Simulation summary

| Compound | Space group | Case | Method | Remark | Result |
|---|---|---|---|---|---|
| monoclinic HgNd2O4 (201) surface | C2/m | - | r²SCAN | - | surface energy 0.70 J/m^2 |
| Pt3Ga5Ge | C2/c | - | r²SCAN | - | magnetic moment per atom 0.00 Bohr magnetons per atom |
| rhombohedral Ti3La4O12 | R-3 | - | HSE06 | - | heat of formation -3.48 eV atom⁻¹ |
| HfTi2Ge | P42/n | (110) surface | the study of adsorption in HSE06 (starting from r2SCAN's structures) | - | HSE06-calculated hydrogen adsorption energy ΔE_H -1.213 eV |
| monoclinic Ba8W16SiO72Te7 | Cm | - | r²SCAN | - | mass per unit volume 6.62 g/cm3; energy above the convex hull of competing phases 18 meV atom⁻¹; cohesive energy (E_coh) 5.87 eV atom⁻¹ |
| monoclinic Ta2Hf2C3 | C2/m | - | r²SCAN | with spin-orbit coupling | energy above the convex hull of competing phases 43 meV atom⁻¹ |
| rhombohedral SnIn2ZnO6 | R3 | - | r2SCAN+rVV10 | - | heat of formation -1.84 eV atom⁻¹ |
| trigonal CdMg2O3 | P-3m1 | - | r2SCAN+rVV10 | - | compression modulus 161 GPa |